DFT results

| compound | space group | theory | rigidity modulus μ of the isotropic aggregate [GPa] | aggregate Young's modulus [GPa] | Poisson's ratio of a randomly oriented polycrystal | elastic stiffness coefficient c11 [GPa] | elastic stiffness coefficient c12 [GPa] | elastic stiffness coefficient c13 [GPa] | expt. |
|---|---|---|---|---|---|---|---|---|---|
| cubic EuB₆ | Pm-3m, No. 221 | DFT-r2SCAN | 116 | 280 | 0.204 | 454 | 9.4 | 9.4 | C11 = 415 GPa (single crystal, 200 K, ultrasonic), C12 = 42 GPa (single crystal, 200 K, ultrasonic) |